formula & space group & case & theory & remark & result \\
\hline
Hf3RhCu2 & - & (110) slab, about 9 Å thick ({110} on the underlying cubic axes), with Au for the outermost Cu & LDA (VWN) & - & density of electronic states g(E) within roughly 0.2 eV on either side of the Fermi level 0.894 states/eV per atom \\
CdZn3S3Se & P3m1 & neutral Zn_{Cd} (next to 4 S), 48-atom cell & hybrid DFT (HSE06) & - & calculated widest DOS gap near the Fermi level EF 1.780 eV; calculated ε(lowest unoccupied) − ε(highest occupied) 1.780 eV \\
MgNb2S4 (001) surface & Pnnm & 6.7 Å film & TASK & - & ionization energy 3.8 eV \\
CaCo2SiP & I4mm & - & optPBE-vdW & - & density of electronic states g(E) within roughly 0.4 eV on either side of the Fermi level 0.633 states/eV per atom \\
ScHf3Al8 & P3m1 & neutral V_{Hf} (next to 12 Al, 1 Hf and 3 Sc), 36-atom cell, from the pure elements & MS-PBEl & doubtful: it includes the strain energy of another functional's geometry & E_form 2.3 eV \\
CuSn2 (111) surface & Fm-3m & 11.1 Å film & hybrid DFT (HSE06) & - & WF 4.2 eV \\
TiTa2Nb2 (100) surface & C2/m & 20.0 Å film & DFT-LDA & - & density of electronic states g(E) within roughly 0.2 eV on either side of the Fermi level 1.454 states/eV per atom \\
Li2AuSn2 (001) surface & I4_1/amd & 4.9 Å film & PBEsol+D3 & doubtful & density of electronic states g(E) within roughly 0.2 eV on either side of the Fermi level 0.611 states/eV per atom \\
PdCuZnAl & P4mm & In_{Zn}, 1 in 8 & DFT (r2SCAN) & - & unit-cell parameter a 3.023 Å; lattice parameter c 5.972 Å; ⟨dNN⟩ (dopant site, 14-fold coordination) 2.846 Å; relative change in mean atomic volume 1.928 % \\
Ni2Al & Pnma & - & r2SCAN+rVV10 & doubtful: it includes the strain energy of another functional's geometry & E_form -0.5 eV per atom \\
CaMo6S8 & R-3 & P substituting for S (next to 1 Ca and 3 Mo), 1 in 16 & r2SCAN+D3(BJ) & - & density of electronic states g(E) within roughly 0.4 eV on either side of the Fermi level 0.508 states/eV per atom \\
Pd8CuIn2 (100) surface & C2/m & 6.7 Å film & DFT (r2SCAN) & - & mean nearest-neighbour (NN) spacing 2.658 Å; film thickness (nucleus to nucleus) 5.619 Å; minimum distance between any two atoms 2.612 Å \\
MgZr3 & R-3m & - & DFT (PBEsol) & - & lowest zone-center optical phonon frequency (negative if imaginary) 65.92 cm⁻¹ \\
MgSn3O4 & I4mm & two-dimensional (2D) nanosheet, 1 layer & rev-vdW-DF2 & doubtful & EA 2.7 eV \\
ScRhPtZn & F-43m & neutral V_{Pt}, 32-atom cell & PBEsol+DMFT & - & largest paramagnetic-state d-shell local moment at long times 0.065 μ_B; largest instantaneous d-shell magnetic moment 1.125 μ_B \\
LiFePO4 & Cmcm & neutral Fe vacancy, 28-atom cell, from the pure elements & DFT (PBEsol) & - & E_form 0.6 eV \\